Simulation summary

crystal  space group  functional  remark  top optical phonon [cm⁻¹]
Ruddlesden-Popper Rb3Cd2Cl7  -  HISS+SOC  without LO-TO splitting  242
Ba5Sb2OTe  #123  r²SCAN  without LO-TO splitting  224
Lu2FeZnO6  #148  MACE-MPA-0 (machine-learned potential)  without LO-TO splitting  503
La2RuGe  #38  PBEsol  without LO-TO splitting  184
Cd3MgS2Te2  #160  r²SCAN  without LO-TO splitting  364
LaGaSe2  #6  MACE-MPA-0 (machine-learned potential)  without LO-TO splitting  199
Y4AuZn  #123  WC  without LO-TO splitting  150
Sc3Pd2Mg3Si  #189  HSE06  without LO-TO splitting  344